First-principles data

According to HISS, barium incorporated on the hafnium sublattice in baddeleyite-type HfO2 (net spin 1 μB at charge +1 and 0 μB at charge 0) (remark: the host also self-traps holes; such barriers missed their lab check, and real ones can be far lower) has a hole capture barrier Eb (classical, CCD, initial charge state q = 0) of 0.00 eV and a Marcus barrier height for hole trapping at the defect with charge 0 of 0.01 eV.
According to DD-r2SCAN, the molybdenum interstitial in 4H-SiC (P6_3mc) (net spin 2 μB at charge +2 and 1 μB at charge +1) (remark: the spin is unsure; from an extrapolated curve; such barriers missed their lab check, and real ones can be far lower) has a hole capture barrier Eb (classical, CCD, initial charge state q = +1) of 0.45 eV.
According to DD-r2SCAN, ruthenium incorporated on the zirconium sublattice in monoclinic ZrO2 (P2_1/c) (net spin 3 μB at charge +1 and 2 μB at charge 0) (remark: the host also self-traps holes; such barriers missed their lab check, and real ones can be far lower) has a hole capture barrier Eb (classical, CCD, initial charge state q = 0) of 0.76 eV and a Marcus barrier height for hole trapping at the defect with charge 0 of 0.60 eV.
At the HISS level, the iron interstitial in quartz (SiO2) (P3_221) (net spin 3 μB at charge +1 and 4 μB at charge 0, in a metastable form at charge +1) (remark: the carrier changes its orbital on the way; one vibration describes it poorly; from an extrapolated curve; such barriers missed their lab check, and real ones can be far lower) shows a classical electron capture barrier at charge +1 from the configuration coordinate diagram of 0.30 eV, a Marcus barrier for electron capture in charge state +1 of 0.17 eV and a Marcus barrier height for hole trapping at the defect with charge 0 of 1.10 eV.
According to HISS, S on N's site in β-Si3N4 (P63/m) (on the N site with 3 Si neighbours at a mean 1.74 Å, net spin 1 μB at charge -2 and 0 μB at charge -3, in a metastable form at charge -2) (remark: it has rearranged away from the named sites; one charge is never the lowest (negative U); such barriers missed their lab check, and real ones can be far lower) has a classical electron capture barrier at charge -2 from the configuration coordinate diagram of 0.04 eV, a Marcus barrier for electron capture in charge state -2 of 0.04 eV and a Marcus barrier height for hole trapping at the defect with charge -3 of 1.93 eV.
At the DD-r2SCAN level, the hydrogen-oxygen pair (H_i–O_i) in InGaZnO4 (indium gallium zinc oxide) (P2/m) (with its cations ordered, net spin 1 μB at charge 0 and 0 μB at charge -1) (remark: one charge is never the lowest (negative U); the carrier changes its orbital on the way; from an extrapolated curve; such barriers missed their lab check, and real ones can be far lower) shows a hole capture barrier Eb (classical, CCD, initial charge state q = -1) of 0.19 eV.
According to DD-r2SCAN, the nitrogen interstitial in monoclinic Ga2O3 (net spin 1 μB at charge 0 and 0 μB at charge -1, in a metastable form at charge 0) (remark: the carrier changes its orbital on the way; the host also self-traps holes; from an extrapolated curve; such barriers missed their lab check, and real ones can be far lower) has a hole capture barrier Eb (classical, CCD, initial charge state q = -1) of 0.63 eV.
At the DD-r2SCAN level, sulfur incorporated on the oxygen sublattice in bixbyite In2O3 (net spin 0 μB at charge +6 and 1 μB at charge +5) (remark: it has rearranged away from the named sites; the same atoms are lower as another defect; a lower electronic state was found; one charge is never the lowest (negative U); an unsure charge correction; one vibration describes it poorly; from an extrapolated curve; such barriers missed their lab check, and real ones can be far lower) shows a classical electron capture barrier at charge +6 from the configuration coordinate diagram of 0.26 eV and a Marcus barrier for electron capture in charge state +6 of 0.16 eV.
At the HISS level, tin incorporated on the zinc sublattice in zinc blende ZnS (net spin 1 μB at charge +1 and 0 μB at charge 0) (remark: such barriers missed their lab check, and real ones can be far lower) shows a classical electron capture barrier at charge +1 from the configuration coordinate diagram of 0.60 eV, a Marcus barrier for electron capture in charge state +1 of 0.45 eV, a hole capture barrier Eb (classical, CCD, initial charge state q = 0) of 1.20 eV and a Marcus barrier height for hole trapping at the defect with charge 0 of 0.84 eV.
At the HSE06 level, substitutional copper in cubic diamond (C) (net spin 2 μB at charge +1 and 3 μB at charge 0) (remark: the spin is unsure; from an extrapolated curve; such barriers missed their lab check, and real ones can be far lower) shows a hole capture barrier Eb (classical, CCD, initial charge state q = 0) of 0.68 eV.
According to HISS, the tantalum interstitial in diamond cubic Si (net spin 1 μB at charge 0 and 0 μB at charge -1) (remark: such barriers missed their lab check, and real ones can be far lower) has a classical electron capture barrier at charge 0 from the configuration coordinate diagram of 0.02 eV and a Marcus barrier for electron capture in charge state 0 of 0.01 eV.
At the r2SCAN level, Sn on Al's site in wurtzite AlN (P63mc) (net spin 0 μB at charge +1 and 1 μB at charge 0) (remark: one charge is never the lowest (negative U); from an extrapolated curve; such barriers missed their lab check, and real ones can be far lower) shows a classical electron capture barrier at charge +1 from the configuration coordinate diagram of 0.00 eV, a Marcus barrier for electron capture in charge state +1 of 0.01 eV and a Marcus barrier height for hole trapping at the defect with charge 0 of 2.27 eV.